Computed values

| crystal | symmetry | functional | average partial charge on sodium by Bader partitioning [e] | average partial charge on rhenium by Bader partitioning [e] | average partial charge on chlorine by Bader partitioning [e] |
|---|---|---|---|---|---|
| Na2ReCl6 | R-3 | r2SCAN+rVV10 | 0.88 | 1.83 | -0.60 |